DFT results

Crystal & System & Theory & Remark & Ionic polarization P$_{ion}$ (nominal charges) [μC/cm2] \\
\hline
perovskite SrZrO$_3$ with 1 substitutional Ca_Zr and 1 V_O in 8 formula units & lowest-energy configuration found, zero stress, space group P1, pseudocubic axes with a ≤ b ≤ c & r2SCAN+rVV10 & not checked against measurements; the cell is polar, so this may be a frozen ferroelectric's response; includes local shifts around the defects & 4.9 \\
rutile cell of 16 TiO$_2$ formula units in which 1 Y and 1 Sb occupy Ti sites & lowest-energy configuration found, relaxed to zero stress, space group Cm, parent rutile axes with a ≤ b & DFT-LDA & not checked against measurements; the rutile cell can't hold a distortion that may lower it; functionals disagree on how polar it is; the cell is polar, so this may be a frozen ferroelectric's response; undoped rutile TiO2 comes out much too soft; includes local shifts around the defects & 3.9 \\